Calculated properties

## NiZn2V6O18 [P-1]
PBE+U results
lattice constant a: 4.910 Å
lattice constant b: 7.301 Å
lattice constant c: 9.032 Å

## TaVMoO8 [Cm], (100) plane strained biaxially by -3%
DFT-r2SCAN results
lattice constant a: 20.38 Å
lattice constant b: 3.630 Å
lattice constant c: 3.825 Å
density: 5.350 g/cm³
mean distance to the nearest neighbour: 1.787 Å
shortest distance from Mo to its first shell of neighbours: 1.716 Å

## WMo3S4Se4 [Pm], (001) plane strained biaxially by -1%
PBE+D3(BJ) results
lattice constant a: 5.502 Å
lattice constant b: 3.181 Å
lattice constant c: 12.55 Å
density: 6.926 g/cm³
mean distance to the nearest neighbour: 2.436 Å
shortest distance from Se to its first shell of neighbours: 2.516 Å

## TiVO4 [I-4m2]
DFT-PBEsol results
lattice constant a: 3.744 Å
lattice constant c: 9.374 Å
density: 4.114 g/cm³
mean distance to the nearest neighbour: 1.910 Å